Calculated properties

Task: estimate the HSE06 hybrid DFT result for Ge4 Pb1 S2 Sn1 Te4 (space group Cm, #8) (remark: doubtful: it includes the strain energy of another functional's geometry).
Answer: energy of mixing ΔE_mix (reference states: SnGe2STe2 and PbGe2STe2, both in space group P3m1) -2.223 meV/atom